| crystal | system | theory | remark | initial-state O 1s binding-energy shift (relative to its element's mean in the defect-free film) [eV] | initial-state O 1s binding-energy shift (relative to the same atom without the defect) [eV] |
|---|---|---|---|---|---|
| a-InGaO (In:Ga = 1:5) | O atom (bonded to 1 In and 2 Ga; 3.20 Å from the defect) at interstitial H (charge -1; as a hydroxyl; nearest metals Ga at 2.4 Å, In at 2.6 Å, Ga at 2.7 Å, Ga at 2.9 Å and Ga at 2.9 Å) | DFT-r2SCAN | not checked against measurements; a learned potential made the glass; metals trap two of the electrons, and in HSE06 such forms are almost never as stable as charge +1; without the cell's charged background, about 0.2 eV higher per unit of positive charge; with the core hole its sign may differ | 0.09 | 0.10 |
| amorphous In-Ga-Zn-O (In:Ga:Zn = 2:3:1) | O atom (of a hydroxyl; neighbours Ga at 2.03 Å (which has 5 O), Ga at 2.05 Å (6 O), Ga at 2.28 Å (6 O); H at 0.978 Å; 0.98 Å from the defect) at interstitial H (charge +1; as a hydroxyl; nearest metals Ga at 2.4 Å, Ga at 2.5 Å, In at 2.7 Å, Ga at 2.9 Å and Ga at 3.0 Å) | DFT-r2SCAN | not checked against measurements; a learned potential made the glass; without the cell's charged background, about 0.2 eV higher per unit of positive charge; with the core hole its sign may differ | 0.64 | 1.55 |
| amorphous In-Ga-Zn-O (In:Ga:Zn = 3:1:1) | O atom (bonded to 3 In and 1 Ga; 2.69 Å from the defect) at an O vacancy with one H 2.2 Å away (charge -1; as H on metal; the missing O was bonded to 4 In; the metals nearest to the vacant site are In at 1.8 Å, In at 2.0 Å, In at 2.4 Å, In at 2.6 Å and In at 3.7 Å) | DFT-r2SCAN | not checked against measurements; a learned potential made the glass; it may ionize in a larger cell; metals trap two of the electrons, and in HSE06 such forms are almost never as stable as charge +1; without the cell's charged background, about 0.2 eV higher per unit of positive charge; with the core hole its sign may differ | 0.61 | 0.17 |
| a-InGaO (In:Ga = 1:2) | O atom (neighbours Ga at 1.92 Å (which has 5 O), In at 2.13 Å (6 O), In at 2.20 Å (5 O); 3.28 Å from the defect) at an O vacancy holding one H (charge -1; as H on metal; the missing O was bonded to 2 In and 2 Ga; nearest metals In at 1.8 Å, Ga at 2.0 Å, In at 2.1 Å, Ga at 2.5 Å and Ga at 3.7 Å) | DFT-r2SCAN | not checked against measurements; a learned potential made the glass; metals trap two of the electrons, and in HSE06 such forms are almost never as stable as charge +1; without the cell's charged background, about 0.2 eV higher per unit of positive charge; with the core hole its sign may differ | -0.68 | -0.37 |
| amorphous In-Zn oxide (In:Zn = 1:2) | O atom (neighbours Zn at 1.93 Å (which has 4 O), Zn at 2.02 Å (4 O), In at 2.18 Å (6 O), In at 2.29 Å (4 O); 3.2 Å from the defect) at an O vacancy holding one H (charge -1; as H on metal; the missing O was bonded to 2 In and 2 Zn; nearest metals Zn at 1.9 Å, In at 2.1 Å, In at 2.3 Å, Zn at 2.7 Å and Zn at 3.2 Å) | DFT-r2SCAN | not checked against measurements; a learned potential made the glass; it may ionize in a larger cell; metals trap two of the electrons, and in HSE06 such forms are almost never as stable as charge +1; without the cell's charged background, about 0.2 eV higher per unit of positive charge; with the core hole its sign may differ | -0.22 | -0.43 |
| amorphous In-Ga-Zn oxide (In:Ga:Zn = 3:2:1) | O atom (bonded to 3 In and 1 Ga; 3.57 Å from the defect) at an O vacancy (charge 0; the missing O was bonded to 3 In and 1 Ga; nearest metals Ga at 1.6 Å, In at 2.0 Å, In at 2.6 Å, In at 2.6 Å and In at 3.6 Å) | DFT-r2SCAN | not checked against measurements; a learned potential made the glass; with the core hole its sign may differ | 0.57 | 0.03 |
| amorphous In-Ga-Zn oxide (In:Ga:Zn = 1:2:1) | O atom (bonded to 2 Ga and 1 Zn; 3.03 Å from the defect) at an O vacancy holding one H (charge +1; as H on metal; the missing O was bonded to 1 In, 1 Ga and 1 Zn; nearest metals Zn at 2.0 Å, Ga at 2.0 Å, In at 2.9 Å, Ga at 3.1 Å and Ga at 3.2 Å) | DFT-r2SCAN | not checked against measurements; a learned potential made the glass; without the cell's charged background, about 0.2 eV higher per unit of positive charge; with the core hole its sign may differ | 0.28 | 0.13 |
| amorphous In-Ga-Zn oxide (In:Ga:Zn = 1:4:1) | O atom (bonded to 2 Ga and 1 Zn; 3.11 Å from the defect) at an O vacancy (charge 0; the missing O was bonded to 1 In, 1 Ga and 1 Zn; nearest metals Ga at 1.5 Å, In at 1.8 Å, Zn at 2.5 Å, Ga at 3.3 Å and Ga at 3.5 Å) | DFT-r2SCAN | not checked against measurements; a learned potential made the glass; with the core hole its sign may differ | 0.08 | 0.05 |
| amorphous In-Ga-Zn oxide (In:Ga:Zn = 1:3:6) | O atom (bonded to 1 In and 3 Zn; 2.78 Å from the defect) at an O vacancy holding one H (charge +1; as H on metal; the missing O was bonded to 1 Ga and 3 Zn; nearest metals Ga at 1.8 Å, Zn at 2.0 Å, Zn at 2.3 Å, Zn at 2.8 Å and Ga at 3.4 Å) | DFT-r2SCAN | not checked against measurements; a learned potential made the glass; without the cell's charged background, about 0.2 eV higher per unit of positive charge; with the core hole its sign may differ | 0.35 | 0.04 |
| a-InZnO (In:Zn = 2:1) | O atom (bonded to 4 In; 2.67 Å from the defect) at interstitial H (charge -1; as H on metal; nearest metals Zn at 1.7 Å, In at 1.9 Å, In at 2.7 Å, In at 3.1 Å and In at 3.2 Å) | DFT-r2SCAN | not checked against measurements; a learned potential made the glass; usually not the lowest form at this charge; without the cell's charged background, about 0.2 eV higher per unit of positive charge; with the core hole its sign may differ | -0.30 | -0.21 |
| amorphous In-Ga-Zn oxide (In:Ga:Zn = 2:1:3) | O atom (bonded to 1 In and 2 Zn; to 1 In and 3 Zn without the defect; 2.04 Å from the defect) at an O vacancy (charge +2; the missing O was bonded to 2 In and 2 Zn; nearest metals Zn at 2.1 Å, In at 2.3 Å, In at 2.3 Å, Zn at 2.4 Å and Zn at 3.5 Å) | DFT-r2SCAN | not checked against measurements; a learned potential made the glass; without the cell's charged background, about 0.2 eV higher per unit of positive charge; with the core hole its sign may differ | -0.35 | 0.06 |
| a-InGaO (In:Ga = 2:1) | O atom (bonded to 2 In and 2 Ga; 3.77 Å from the defect) at an O vacancy (charge 0; the missing O was bonded to 1 In and 2 Ga; nearest metals In at 1.5 Å, Ga at 1.9 Å, In at 3.2 Å, Ga at 3.2 Å and Ga at 3.4 Å) | DFT-r2SCAN | not checked against measurements; a learned potential made the glass; includes a lasting rearrangement of the glass; with the core hole its sign may differ | 0.05 | -0.03 |
| amorphous In-Zn oxide (In:Zn = 1:1) | O atom (bonded to 2 In and 2 Zn; 3.86 Å from the defect) at an O vacancy holding two H (charge 0; as two H on metals; the missing O was bonded to 3 In and 1 Zn; nearest metals Zn at 1.9 Å, In at 2.1 Å, In at 2.2 Å, In at 2.8 Å and In at 3.0 Å) | DFT-r2SCAN | not checked against measurements; a learned potential made the glass; with the core hole its sign may differ | -0.42 | -0.03 |
| amorphous InGaZnO₄ quenched at 3 K/ps | O atom (bonded to 2 Ga and 2 Zn; to 1 Ga and 2 Zn without the defect; 3.17 Å from the defect) at an O vacancy holding one H (charge -1; as H on metal; the missing O was bonded to 2 In and 2 Zn; nearest metals In at 1.7 Å, Zn at 1.9 Å, In at 2.1 Å, Zn at 2.4 Å and Ga at 3.4 Å) | DFT-r2SCAN | not checked against measurements; a learned potential made the glass; it may ionize in a larger cell; metals trap two of the electrons, and in HSE06 such forms are almost never as stable as charge +1; without the cell's charged background, about 0.2 eV higher per unit of positive charge; with the core hole its sign may differ | 0.60 | 0.82 |
| a-InGaO (In:Ga = 1:1) | O atom (bonded to 3 In and 1 Ga; to 2 In and 1 Ga without the defect; 3.29 Å from the defect) at interstitial H (charge +1; as a hydroxyl; nearest metals Ga at 2.3 Å, Ga at 2.5 Å, In at 2.7 Å, In at 2.8 Å and Ga at 3.3 Å) | DFT-r2SCAN | not checked against measurements; a learned potential made the glass; includes a lasting rearrangement of the glass; without the cell's charged background, about 0.2 eV higher per unit of positive charge; with the core hole its sign may differ | 0.39 | 0.18 |
| amorphous Ga-Zn oxide (Ga:Zn = 1:1) | O atom (bonded to 2 Ga and 1 Zn; 2.75 Å from the defect) at an O vacancy holding two H (charge 0; as two H on metals; the missing O was bonded to 2 Ga and 1 Zn; nearest metals Ga at 1.8 Å, Zn at 2.0 Å, Zn at 3.0 Å, Zn at 3.1 Å and Ga at 3.2 Å) | DFT-r2SCAN | not checked against measurements; a learned potential made the glass; includes a lasting rearrangement of the glass; with the core hole its sign may differ | -0.21 | -0.08 |
| amorphous In-Ga-Zn-O (In:Ga:Zn = 2:1:2) | O atom (bonded to 3 In and 1 Zn; 3.47 Å from the defect) at an O vacancy (charge 0; the missing O was bonded to 1 Ga and 3 Zn; nearest metals Zn at 1.2 Å, Ga at 1.9 Å, Zn at 2.3 Å, Zn at 2.6 Å and Zn at 3.6 Å) | DFT-r2SCAN | not checked against measurements; a learned potential made the glass; with the core hole its sign may differ | 0.60 | 0.14 |
| amorphous In-Ga-Zn-O (In:Ga:Zn = 2:1:1) | O atom (bonded to 3 Ga; 3.30 Å from the defect) at an O vacancy with one H 3.1 Å away (charge -1; as H on metal; the missing O was bonded to 1 Ga and 2 Zn; the metals nearest to the vacant site are Zn at 1.6 Å, Ga at 1.6 Å, Zn at 2.2 Å, Zn at 2.6 Å and In at 3.3 Å) | DFT-r2SCAN | not checked against measurements; a learned potential made the glass; the structure isn't a minimum in HSE06; it may ionize in a larger cell; metals trap two of the electrons, and in HSE06 such forms are almost never as stable as charge +1; without the cell's charged background, about 0.2 eV higher per unit of positive charge; with the core hole its sign may differ | 0.29 | -0.10 |
| a-GaZnO (Ga:Zn = 5:1) | O atom (bonded to 2 Ga and 1 Zn; 3.83 Å from the defect) at interstitial H (charge -1; as a hydroxyl; nearest metals Ga at 2.4 Å, Ga at 2.5 Å, Ga at 2.6 Å, Ga at 3.1 Å and Ga at 3.2 Å) | DFT-r2SCAN | not checked against measurements; a learned potential made the glass; metals trap two of the electrons; includes a lasting rearrangement of the glass; without the cell's charged background, about 0.2 eV higher per unit of positive charge; with the core hole its sign may differ | 0.36 | 0.22 |
| a-InZnO (In:Zn = 5:1) | O atom (bonded to 3 In; to 4 In without the defect; 1.62 Å from the defect) at interstitial H (charge +1; as a hydroxyl; nearest metals Zn at 2.4 Å, In at 2.6 Å, In at 2.7 Å, In at 2.8 Å and Zn at 2.8 Å) | DFT-r2SCAN | not checked against measurements; a learned potential made the glass; without the cell's charged background, about 0.2 eV higher per unit of positive charge; with the core hole its sign may differ | -0.04 | -0.01 |
| a-GaZnO (Ga:Zn = 1:2) | O atom (bonded to 1 Ga and 3 Zn; 3.37 Å from the defect) at an O vacancy holding two H (charge +2; as one H on metal and a hydroxyl; the missing O was bonded to 2 Ga and 1 Zn; nearest metals Ga at 1.9 Å, Ga at 1.9 Å, Ga at 2.9 Å, Zn at 3.0 Å and Zn at 3.3 Å) | DFT-r2SCAN | not checked against measurements; a learned potential made the glass; without the cell's charged background, about 0.2 eV higher per unit of positive charge; with the core hole its sign may differ | -0.73 | -0.04 |
| a-InGaO (In:Ga = 3:1) | O atom (bonded to 4 In; 3.12 Å from the defect) at interstitial H (charge +1; as a hydroxyl; nearest metals Ga at 2.5 Å, In at 2.5 Å, In at 2.6 Å, In at 2.6 Å and In at 3.1 Å) | DFT-r2SCAN | not checked against measurements; a learned potential made the glass; without the cell's charged background, about 0.2 eV higher per unit of positive charge; with the core hole its sign may differ | -0.44 | -0.05 |
| a-GaZnO (Ga:Zn = 2:1) | O atom (bonded to 2 Ga and 2 Zn; to 1 Ga and 2 Zn without the defect; 2.75 Å from the defect) at interstitial H (charge -1; as H on metal; nearest metals Ga at 1.6 Å, Zn at 2.5 Å, Zn at 3.0 Å, Zn at 3.1 Å and Zn at 3.2 Å) | DFT-r2SCAN | not checked against measurements; a learned potential made the glass; usually not the lowest form at this charge; without the cell's charged background, about 0.2 eV higher per unit of positive charge; with the core hole its sign may differ | -0.86 | -0.32 |
| non-crystalline In₂O₃ | O atom (bonded to 3 In; 3.00 Å from the defect) at interstitial H (charge +1; as a hydroxyl; nearest metals In at 2.4 Å, In at 2.4 Å, In at 2.5 Å, In at 2.7 Å and In at 3.5 Å) | DFT-r2SCAN | not checked against measurements; a learned potential made the glass; the structure isn't a minimum in HSE06; without the cell's charged background, about 0.2 eV higher per unit of positive charge; with the core hole its sign may differ | -0.07 | 0.05 |
| non-crystalline Ga₂O₃ | O atom (bonded to 3 Ga; 3.48 Å from the defect) at an O vacancy holding one H (charge +1; as H on metal; the missing O was bonded to 3 Ga; nearest metals Ga at 1.9 Å, Ga at 2.2 Å, Ga at 2.2 Å, Ga at 3.2 Å and Ga at 3.4 Å) | DFT-r2SCAN | not checked against measurements; a learned potential made the glass; without the cell's charged background, about 0.2 eV higher per unit of positive charge; with the core hole its sign may differ | -0.01 | 0.15 |
| a-InZnO (In:Zn = 1:5) | O atom (bonded to 4 Zn; 3.45 Å from the defect) at an O vacancy (charge +2; the missing O was bonded to 1 In and 3 Zn; nearest metals Zn at 2.0 Å, Zn at 2.2 Å, Zn at 2.5 Å, In at 2.6 Å and In at 3.3 Å) | DFT-r2SCAN | not checked against measurements; a learned potential made the glass; without the cell's charged background, about 0.2 eV higher per unit of positive charge; with the core hole its sign may differ | 0.48 | 0.06 |
| amorphous In-Ga-Zn-O (In:Ga:Zn = 10:1:1) | O atom (bonded to 2 In and 1 Ga; 2.73 Å from the defect) at an O vacancy with one H 2.3 Å away (charge -1; as H on metal; the missing O was bonded to 3 In; the metals nearest to the vacant site are In at 1.5 Å, In at 1.9 Å, In at 2.3 Å, In at 3.1 Å and In at 3.5 Å) | DFT-r2SCAN | not checked against measurements; a learned potential made the glass; it may ionize in a larger cell; metals trap two of the electrons, and in HSE06 such forms are almost never as stable as charge +1; without the cell's charged background, about 0.2 eV higher per unit of positive charge; with the core hole its sign may differ | -0.25 | -0.05 |
| a-GaZnO (Ga:Zn = 1:5) | O atom (bonded to 1 Ga and 2 Zn; 3.72 Å from the defect) at an O vacancy (charge +2; the missing O was bonded to 1 Ga and 3 Zn; nearest metals Zn at 2.0 Å, Zn at 2.4 Å, Zn at 2.6 Å, Ga at 2.6 Å and Zn at 3.0 Å) | DFT-r2SCAN | not checked against measurements; a learned potential made the glass; without the cell's charged background, about 0.2 eV higher per unit of positive charge; with the core hole its sign may differ | -0.45 | -0.09 |
| amorphous In-Ga-Zn oxide (In:Ga:Zn = 5:1:6) | O atom (neighbours In at 2.06 Å (which has 6 O), In at 2.08 Å (5 O), In at 2.14 Å (6 O); 3.62 Å from the defect) at an O vacancy (charge 0; the missing O was bonded to 4 Zn; nearest metals Zn at 1.5 Å, Zn at 1.6 Å, Zn at 1.7 Å, Zn at 2.9 Å and Zn at 3.2 Å) | DFT-r2SCAN | not checked against measurements; a learned potential made the glass; with the core hole its sign may differ | -0.27 | -0.58 |